First-principles data

According to PET-MAD-S 1.6 (machine-learned potential), the (10-10) surface of ZrTiSn (space group P-62m) (19.3 Å film) has a surface energy σ of 1.9 J/m².
According to DFT (PBEsol), Mo1 O2 Sc1(112̄0) surface (space group R3̄m) (4.5 Å thick film) (remark: doubtful: a missing or small moment may come from starting with too little spin, or none) has a surface energy σ of 0.9 J/m².
At the PET-OMat-S (machine-learned potential) level, ordered PbS₀.₆Se₀.₄(100) surface (space group C2/m) (12.2 Å thick film) shows a surface energy σ of 0.3 J/m².
At the hybrid DFT (HSE06) level, Ag1 Hg2 In1 S4(010) surface (space group Cm) (6.2 Å thick film) (remark: doubtful: it includes the strain energy of another functional's geometry) shows a surface energy σ of 0.2 J/m².
According to MACE-MPA-0 (machine-learned potential), Al1 Co1 Cu1 Ta1(110) surface (space group P4mm) (6.0 Å thick film) has a surface energy σ of 1.8 J/m².
At the DFT (PBEsol) level, the (010) surface of In2PAs (space group Pmc21) (14.6 Å film) shows a surface energy σ of 0.5 J/m².
At the PET-MAD-S 1.6 (machine-learned potential) level, P6 Sc5 Y1(010) surface (space group C2/m) (16.9 Å thick film) shows a surface energy σ of 1.7 J/m².
At the DFT (r2SCAN) level, Be1 Cs4 P2(112̄0) surface (space group R3̄m) (6.0 Å thick film) shows a surface energy σ of 0.2 J/m².
At the HSE12 level, ordered Hg₀.₆Zn₀.₄Te(100) surface (space group Imm2) (8.9 Å thick film) (remark: doubtful: it includes the strain energy of another functional's geometry) shows a surface energy σ of 0.2 J/m².
At the DFT (r2SCAN) level, In1 Rh4 Sn6(001) surface (space group I4̄2m) (9.7 Å thick film) shows a surface energy σ of 0.9 J/m².
According to DFT (PBEsol), C1 O2 Ti6(001) surface (space group Pnnm) (17.8 Å thick film) has a surface energy σ of 2.1 J/m².
At the rev-vdW-DF2 level, Al1 Ga2 Pd4 Sc1(101̄0) surface (space group R3̄m) (6.3 Å thick film) (remark: doubtful: it includes the strain energy of another functional's geometry) shows a surface energy σ of 1.5 J/m².
According to DFT (PBEsol), Cr1 F6 Na1(001) surface (space group Fm3̄m) (12.2 Å thick film) has a surface energy σ of 0.1 J/m².
At the BEEF-vdW level, N5 Nb3 Ti2(110) surface (space group I4/mmm) (4.3 Å thick film) (remark: doubtful: it includes the strain energy of another functional's geometry) shows a surface energy σ of 1.2 J/m².
According to DFT (r2SCAN), ordered Hf₀.₅Zr₀.₅As₀.₅P₀.₅(112̄0) surface (space group P3̄m1) (3.7 Å thick film) has a surface energy σ of 1.3 J/m².
At the DFT (r2SCAN) level, Ag2 Pt3(110) surface (space group I4/mmm) (5.9 Å thick film) shows a surface energy σ of 1.6 J/m².